Calculated properties

Q: What does r2SCAN give for orthorhombic Y2Zn5In in Cmcm, No. 63?
A: The occupation n_4d per Y atom is 2.5, the occupied Y 4d band center relative to the Fermi level is -1.91 eV, the occupation n_3d per Zn atom is 10, the occupied Zn 3d band center relative to the Fermi level is -7.37 eV, the occupation n_5s per In atom is 1.3 and the occupied In 5s band center relative to the Fermi level is -5.91 eV.

Task: estimate the r2SCAN result for tetragonal Ta2Mn5AlB2 in P4/mbm, No. 127.
Answer: occupation n_5d per Ta atom 4.0, occupied Ta 5d band center relative to the Fermi level -2.93 eV, occupation n_3d per Mn atom 5.9, occupied Mn 3d band center relative to the Fermi level -2.41 eV, occupation n_3p per Al atom 2.5 and occupied Al 3p band center relative to the Fermi level -3.58 eV

Q: What does r2SCAN give for monoclinic K3SbO4 in P2/c, No. 13?
A: The occupation n_3p per K atom is 6.0, the barycentre of the filled part of the K 3p band referenced to the valence band edge E_v is -12.26 eV, the occupation n_5s per Sb atom is 0.8, the barycentre of the filled part of the Sb 5s band referenced to the valence band edge E_v is -7.30 eV, the occupation n_5p per Sb atom is 1.1 and the barycentre of the filled part of the Sb 5p band referenced to the valence band edge E_v is -3.78 eV.

Q: What does r2SCAN+rVV10 give for YCI in C2/m?
A: The occupation n_4d per Y atom is 1.9, the occupation n_2p per C atom is 3.1, the occupation n_5p per I atom is 5.3 and the occupied I 5p band center relative to the Fermi level is -3.67 eV.

Q: What does r2SCAN give for Lu6Ni2Ga in Immm?
A: The occupation n_5d per Lu atom is 2.1, the occupied Lu 5d band center relative to the Fermi level is -1.82 eV, the occupation n_4f per Lu atom is 14, the occupied Lu 4f band center relative to the Fermi level is -4.96 eV, the occupation n_3d per Ni atom is 8.8 and the occupied Ni 3d band center relative to the Fermi level is -2.21 eV.

Q: What does r2SCAN give for La4As3O4 in Amm2?
A: The occupation n_4p per As atom is 3.6, the occupied As 4p band center relative to the Fermi level is -2.05 eV, the occupation n_2p per O atom is 4.7 and the occupied O 2p band center relative to the Fermi level is -3.53 eV.

Q: What does r2SCAN+rVV10 give for SrPdTe in P63/mmc?
A: The occupation n_4d per Pd atom is 9.6, the barycentre of the filled part of the Pd 4d band referenced to the valence band edge E_v is -3.23 eV, the occupation n_5s per Te atom is 1.7, the barycentre of the filled part of the Te 5s band referenced to the valence band edge E_v is -12.66 eV, the occupation n_5p per Te atom is 4.9 and the barycentre of the filled part of the Te 5p band referenced to the valence band edge E_v is -4.24 eV.

Q: What does r2SCAN give for SrMgAg2Zn2 in P-3m1?
A: The occupation n_4d per Ag atom is 9.9, the occupied Ag 4d band center relative to the Fermi level is -5.18 eV, the occupation n_3d per Zn atom is 10 and the occupied Zn 3d band center relative to the Fermi level is -7.46 eV.

Q: What does r2SCAN give for monoclinic NaSrBO3 in P21/c, No. 14?
A: The occupation n_2p per B atom is 1.1, the barycentre of the filled part of the B 2p band referenced to the valence band edge E_v is -3.99 eV, the occupation n_2p per O atom is 5.1 and the barycentre of the filled part of the O 2p band referenced to the valence band edge E_v is -2.29 eV.

Q: What does r2SCAN give for trigonal Cs2ZrAs2O6 in P-3m1, No. 164?
A: The occupation n_4p per As atom is 1.8, the barycentre of the filled part of the As 4p band referenced to the valence band edge E_v is -3.89 eV, the occupation n_2p per O atom is 5.0 and the barycentre of the filled part of the O 2p band referenced to the valence band edge E_v is -3.00 eV.

Q: What does r2SCAN+rVV10 give for La4N2TeSe2 in C2/m?
A: The occupation n_5d per La atom is 1.7, the barycentre of the filled part of the La 5d band referenced to the valence band edge E_v is -2.31 eV, the occupation n_4f per La atom is 0.2, the barycentre of the filled part of the La 4f band referenced to the valence band edge E_v is -0.99 eV, the occupation n_2p per N atom is 3.8 and the barycentre of the filled part of the N 2p band referenced to the valence band edge E_v is -1.14 eV.

Task: estimate the r2SCAN result for rhombohedral Ba3Rh(BO3)3 in R-3, No. 148.
Answer: occupation n_2p per O atom 5.1 and barycentre of the filled part of the O 2p band referenced to the valence band edge E_v -3.67 eV

Task: estimate the r2SCAN+rVV10 result for C20H31N8O11V3Zn2 in P1.
Answer: occupation n_3d per Zn atom 9.9, barycentre of the filled part of the Zn 3d band referenced to the valence band edge E_v -4.42 eV, occupation n_3d per V atom 3.0, barycentre of the filled part of the V 3d band referenced to the valence band edge E_v -3.56 eV, occupation n_2p per C atom 2.8 and barycentre of the filled part of the C 2p band referenced to the valence band edge E_v -4.93 eV

Q: What does r2SCAN give for tetragonal LaSc4In5 in P4/mmm, No. 123?
A: The occupation n_5s per In atom is 1.2, the occupied In 5s band center relative to the Fermi level is -5.94 eV, the occupation n_5p per In atom is 2.3 and the occupied In 5p band center relative to the Fermi level is -2.49 eV.

Q: What does r2SCAN+rVV10 give for BaZrSb2 in R-3m?
A: The occupation n_5p per Ba atom is 6.0, the occupied Ba 5p band center relative to the Fermi level is -13.64 eV, the occupation n_4d per Zr atom is 2.8, the occupied Zr 4d band center relative to the Fermi level is -2.25 eV, the occupation n_5s per Sb atom is 1.7 and the occupied Sb 5s band center relative to the Fermi level is -8.93 eV.

Task: estimate the r2SCAN result for tetragonal ordered Pd3In0.5Al0.5 in P4/mmm, No. 123.
Answer: occupation n_4d per Pd atom 9.3, occupied Pd 4d band center relative to the Fermi level -2.67 eV, occupation n_5s per In atom 1.1, occupied In 5s band center relative to the Fermi level -5.90 eV, occupation n_5p per In atom 1.9 and occupied In 5p band center relative to the Fermi level -3.64 eV

Q: What does r2SCAN give for orthorhombic Ti6Fe5Ge in Immm, No. 71?
A: The occupation n_4p per Ge atom is 3.4 and the occupied Ge 4p band center relative to the Fermi level is -3.50 eV.

Q: What does r2SCAN give for CaNi2Al in Pmmn?
A: The occupation n_3d per Ni atom is 9.0, the occupied Ni 3d band center relative to the Fermi level is -1.66 eV, the occupation n_3p per Al atom is 2.8 and the occupied Al 3p band center relative to the Fermi level is -2.70 eV.

Task: estimate the r2SCAN result for Mn2FeS4 in Imma.
Answer: occupation n_3d per Mn atom 5.2, occupied Mn 3d band center relative to the Fermi level -3.48 eV, occupation n_3d per Fe atom 6.1, occupied Fe 3d band center relative to the Fermi level -4.40 eV, occupation n_3p per S atom 4.9 and occupied S 3p band center relative to the Fermi level -3.59 eV

Q: What does r2SCAN give for tetragonal CrPd9Cu2 in P4/mmm, No. 123?
A: The occupation n_3d per Cr atom is 4.8, the occupied Cr 3d band center relative to the Fermi level is -1.80 eV, the occupation n_4d per Pd atom is 9.3, the occupied Pd 4d band center relative to the Fermi level is -2.71 eV, the occupation n_3d per Cu atom is 9.8 and the occupied Cu 3d band center relative to the Fermi level is -2.03 eV.

Task: estimate the r2SCAN result for Ti4Ta2In3N3 in C2/c.
Answer: occupation n_3d per Ti atom 2.8, occupied Ti 3d band center relative to the Fermi level -2.60 eV, occupation n_5d per Ta atom 3.7, occupied Ta 5d band center relative to the Fermi level -3.29 eV, occupation n_5s per In atom 1.1 and occupied In 5s band center relative to the Fermi level -6.29 eV

Q: What does r2SCAN+rVV10 give for rhombohedral HgCdTeSe in R3m, No. 160?
A: The occupation n_5p per Te atom is 4.9, the occupied Te 5p band center relative to the Fermi level is -2.37 eV, the occupation n_4p per Se atom is 5.1 and the occupied Se 4p band center relative to the Fermi level is -2.78 eV.

Task: estimate the r2SCAN result for orthorhombic ZrRuAs in Pnma, No. 62.
Answer: occupation n_4p per As atom 3.5 and occupied As 4p band center relative to the Fermi level -4.83 eV

Task: estimate the r2SCAN result for rhombohedral Li2CeTeO6 in R-3, No. 148.
Answer: occupation n_5d per Ce atom 1.4, barycentre of the filled part of the Ce 5d band referenced to the valence band edge E_v -2.81 eV, occupation n_4f per Ce atom 0.9, barycentre of the filled part of the Ce 4f band referenced to the valence band edge E_v -1.17 eV, occupation n_5s per Te atom 0.7 and barycentre of the filled part of the Te 5s band referenced to the valence band edge E_v -8.58 eV

Q: What does r2SCAN give for monoclinic RbCrUO6(OH)·H2O in P21/c, No. 14?
A: The occupation n_5f per U atom is 2.6, the barycentre of the filled part of the U 5f band referenced to the valence band edge E_v is -1.56 eV, the occupation n_2p per O atom is 4.7, the barycentre of the filled part of the O 2p band referenced to the valence band edge E_v is -2.14 eV, the occupation n_1s per H atom is 0.3 and the barycentre of the filled part of the H 1s band referenced to the valence band edge E_v is -5.62 eV.

Task: estimate the r2SCAN result for Hf3NiIr2ZnAl2 in Amm2.
Answer: occupation n_5d per Hf atom 3.1, occupied Hf 5d band center relative to the Fermi level -2.83 eV, occupation n_3d per Ni atom 8.9, occupied Ni 3d band center relative to the Fermi level -2.09 eV, occupation n_5d per Ir atom 8.0 and occupied Ir 5d band center relative to the Fermi level -3.34 eV

Task: estimate the r2SCAN+rVV10 result for monoclinic C14H12CoN4O2 in C2/c, No. 15.
Answer: occupation n_2p per N atom 3.8, barycentre of the filled part of the N 2p band referenced to the valence band edge E_v -4.58 eV, occupation n_1s per H atom 0.7 and barycentre of the filled part of the H 1s band referenced to the valence band edge E_v -6.36 eV

Q: What does r2SCAN+rVV10 give for triclinic C16H17F3N2O2 in P-1, No. 2?
A: The occupation n_2p per N atom is 3.1, the barycentre of the filled part of the N 2p band referenced to the valence band edge E_v is -4.62 eV, the occupation n_2p per F atom is 5.1 and the barycentre of the filled part of the F 2p band referenced to the valence band edge E_v is -6.53 eV.

Task: estimate the r2SCAN+rVV10 result for t-PtBi2.
Answer: occupation n_5d per Pt atom 9.0, occupied Pt 5d band center relative to the Fermi level -3.68 eV, occupation n_6s per Bi atom 1.9, occupied Bi 6s band center relative to the Fermi level -11.03 eV, occupation n_6p per Bi atom 3.1 and occupied Bi 6p band center relative to the Fermi level -3.23 eV

Q: What does r2SCAN give for cubic Y3Ru3InGa8 in Pm-3m, No. 221?
A: The occupation n_5p per In atom is 1.9, the occupied In 5p band center relative to the Fermi level is -2.64 eV, the occupation n_4s per Ga atom is 1.0, the occupied Ga 4s band center relative to the Fermi level is -6.79 eV, the occupation n_4p per Ga atom is 2.0 and the occupied Ga 4p band center relative to the Fermi level is -3.31 eV.

Task: estimate the r2SCAN result for hexagonal Sc2Co12B7 in P-6, No. 174.
Answer: occupation n_3d per Sc atom 1.9, occupied Sc 3d band center relative to the Fermi level -2.72 eV, occupation n_3d per Co atom 7.8, occupied Co 3d band center relative to the Fermi level -2.09 eV, occupation n_2p per B atom 2.7 and occupied B 2p band center relative to the Fermi level -4.06 eV

Task: estimate the r2SCAN result for K2PbTeO6 in R3.
Answer: occupation n_3p per K atom 6.0, barycentre of the filled part of the K 3p band referenced to the valence band edge E_v -11.19 eV, occupation n_6s per Pb atom 1.0, barycentre of the filled part of the Pb 6s band referenced to the valence band edge E_v -6.56 eV, occupation n_6p per Pb atom 0.9 and barycentre of the filled part of the Pb 6p band referenced to the valence band edge E_v -3.04 eV